RPBE//rev-vdW-DF2 gives Ru(c-CCH$_2$CH$_2$CHCHCH$_2$CH$_2$CH)(CH$_2$CHCH$_2$)$_2$* → Ru(CH$_2$CHCH$_2$)$_2$* + c-CCH$_2$CH$_2$CHCHCH$_2$CH$_2$CH* on Ru(0001) (remark: this method puts whole depositions too far uphill) a Δ$_r$E for separately adsorbed species of -0.51 eV. r²SCAN+rVV10 predicts that the reaction H* + H* → H2(g) (recombinative desorption) at the two atoms of one dimer (Si-H and Si-H) on H-covered Si(001)-2×1, with one As atom just under the site (2.36 nm² cell) (remark: not checked against measurements; its electronic state is in doubt) has an overall reaction energy, products separated of 1.30 eV, a ΔE$_{rxn}$ (adsorbed products, before desorption) of 1.27 eV and an energy of desorption of the gaseous product of 0.03 eV.